Crystal  Case  Functional  Remark  Result
a-InGaZnO₄ (cooling rate 270 K/ps)  O atom (bonded to 3 In and 1 Zn; 3.25 Å from the defect) at an O vacancy (charge +2; the missing O was bonded to 1 In, 1 Ga and 1 Zn; nearest metals Ga at 1.7 Å, Zn at 2.4 Å, In at 2.9 Å, Zn at 3.1 Å and In at 3.6 Å)  r2SCAN  not checked against measurements; a learned potential made the glass; the structure isn't a minimum in HSE06; without the cell's charged background, about 0.2 eV higher per unit of positive charge; with the core hole its sign may differ  initial-state O 1s binding-energy shift (relative to its element's mean in the defect-free film) 0.66 eV; initial-state O 1s binding-energy shift (relative to the same atom without the defect) 0.01 eV
amorphous SiO2 with 4.1 OH per nm², carrying the product of O-H* + Mo(NMe2)4 → O-Mo(NMe2)3* + HNMe2  reaction Mo(NMe2)3* + H2 → MoH(NMe2)2* + HNMe2, 1.45 nm² cell  HSE06-D3(BJ)//r²SCAN+rVV10  not checked against measurements; a structure isn't fully relaxed; one patch of a glass that a learned potential made; the adsorbed molecule has a nearly broken bond; the slab has a lower form  activation barrier (from the adsorbed state) 0.81 eV